Computed values

Formula, Space group, Case, Functional, Remark, Result, expt.
cubic ZnS, -, "Cr substitutional on Zn (Cr_Zn), lowest-energy structure taken separately for each charge", DD-r²SCAN, not checked against measurements, "(+1/0) level relative to the valence band maximum 1.07 eV; dε(+1/0)/dP, referenced to the VBM 2 meV/GPa; d[EC − ε(+1/0)]/dP 59 meV/GPa", "ZnS (phase not stated): defect level above the valence band 1 eV (for Cr, donor (0/+), substitutional on cation site)"
Cl adatom (on S face) on free-standing Janus 2H-WSSe monolayer, -, -, r²SCAN+rVV10 with spin–orbit coupling, such values missed their lab check, (+1/0) level relative to the valence band maximum -0.05 eV; (+1/0) level's depth below the conduction band minimum 1.63 eV; defect level ε(+1/0) with respect to the vacuum level -5.48 eV; (0/-1) level relative to the valence band maximum 0.92 eV; (0/-1) level's depth below the conduction band minimum 0.66 eV; defect level ε(0/-1) with respect to the vacuum level -4.50 eV, -
alpha-quartz GeO2, P3121, "B on Ge's site, net spin 1 μB at charge 0 and 0 μB at charge -1", r2SCAN, this method missed its lab check, (0/-1) level relative to the valence band maximum 1.15 eV; (0/-1) level's depth below the conduction band minimum 3.06 eV, -
tetragonal SrTiO3, I4/mcm, "Pd on Ti's site, net spin 1 μB at charge -1 and 2 μB at charge -2", r2SCAN, depends on the cell's size; may include a distortion of the host itself; this method missed its lab check, (-1/-2) level relative to the valence band maximum 1.79 eV; (-1/-2) level's depth below the conduction band minimum 0.51 eV, -